First-principles data

ordered Si0.5Ge0.5S2 (I-4, #82), (1,1) superlattice by WC (remark: doubtful) -> harmonic mean of the directional hole effective masses 1.096 m_0
Au3RhTiHf (P4mm, #99), (1,1) superlattice by DFT-r2SCAN -> atomic volume 17.0 A^3/atom
CuSrSi2 (Cmcm, #63) by DFT-PBEsol -> DOS near EF (about ±0.4 eV) 0.347 states/eV per atom
PtCs2H2 (I4/mmm, #139) by DFT-r2SCAN -> enthalpy of formation -0.39 eV per atom
scheelite-type calcium molybdate (I41/a, #88) by MS-PBEl -> electron effective mass 2.78 m_0
ZnMgSrBaSi2 (Pm, #6), (2,2) superlattice by DFT (LDA) (remark: doubtful: the k-mesh, or the interpolation on it, may be too coarse) -> DOS near EF (about ±0.4 eV) 0.238 states/eV per atom
Au3Cu3Pt2 (P2/m, #10), (1,1) superlattice by OFR2 (remark: doubtful: it includes the strain energy of another functional's geometry) -> enthalpy of formation -0.07 eV per atom
CoFeC (P21212, #18), (2,2) superlattice by DFT-HSE06 (remark: doubtful: the cell isn't fully relaxed) -> DOS near EF (about ±0.4 eV) 0.230 states/eV per atom, spin polarization near the Fermi level -30.23 %, largest on-site spin moment 2.346 Bohr magnetons
ordered Sn0.5Ge0.5O2 (Cmmm, #65) by DFT-r2SCAN -> median of the optical transition energies 10.22 eV
HgMg2As2 (P3m1, #156) by DFT-r2SCAN (remark: doubtful: the gap is so narrow that the bands may be inverted) -> electron effective mass 0.19 m_0
Cu3CoMg4 (P4/mmm, #123) by DFT-HSE06 -> DOS near EF (about ±0.4 eV) 0.285 states/eV per atom, spin polarization near the Fermi level -7.91 %, largest on-site spin moment 1.843 Bohr magnetons
ordered Mo0.5W0.5Pt2 (Pmmn, #59), (2,2) superlattice by DFT-PBEsol -> DOS near EF (about ±0.4 eV) 0.548 states/eV per atom
AuCeSi (P63mc, #186) by TM -> DOS near EF (about ±0.4 eV) 1.532 states/eV per atom, spin polarization near the Fermi level 62.48 %, largest on-site spin moment 0.832 Bohr magnetons
Zr2TiHfS2Se6 (Pm, #6), (1,1) superlattice by DFT (LDA) -> atomic volume 21.8 A^3/atom
Ni2PtCoIr4 (P-4m2, #115), (1,1) superlattice by r2SCAN+rVV10 -> DOS near EF (about ±0.4 eV) 1.154 states/eV per atom
MgSiSb2 (I-42d) by RS-DDH -> calculated band gap 1.40 eV